Computed values

Formula & Symmetry & Functional & Result \\
\hline
ScAlO3 & Pnma & r²SCAN & ε$_{STH}$ − ε$_{VBM}$ 2.37 eV; E$_{ST}$(h⁺) 0.98 eV \\
C2 F33 N2 O1 P5 & R3m & r²SCAN+rVV10 & ε$_{STH}$ − ε$_{VBM}$ 0.70 eV; E$_{ST}$(h⁺) 0.33 eV \\
calcium tin fluoride (CaSnF$_6$) & Fm$\bar{3}$m & r²SCAN & ε$_{STH}$ − ε$_{VBM}$ 4.26 eV; E$_{ST}$(h⁺) 1.76 eV; activation energy for hole hopping 0.50 eV \\
Al1 F31 Mg7 O1 Zn8 & Cm & r²SCAN+rVV10 & ε$_{STH}$ − ε$_{VBM}$ 2.76 eV; E$_{ST}$(h⁺) 1.33 eV \\
lutetium tungstate (Lu$_2$W$_3$O$_{12}$) & Pbcn & r²SCAN & ε$_{STH}$ − ε$_{VBM}$ 1.61 eV; E$_{ST}$(h⁺) 0.62 eV; depth of the small hole polaron state localised on oxygen 1.61 eV \\
Cs1 H2 Rb1 S1 Se1 & P2/c & r²SCAN+rVV10 & ε$_{STH}$ − ε$_{VBM}$ 1.48 eV; E$_{ST}$(h⁺) 0.40 eV \\
Al3 F11 H4 Rb6 & Pmm2 & r²SCAN & ε$_{STH}$ − ε$_{VBM}$ 4.65 eV; E$_{ST}$(h⁺) 1.56 eV \\
scandium zirconium oxide (Sc$_2$Zr$_5$O$_{13}$) & R3 & r²SCAN & ε$_{STH}$ − ε$_{VBM}$ 1.84 eV; E$_{ST}$(h⁺) 0.66 eV \\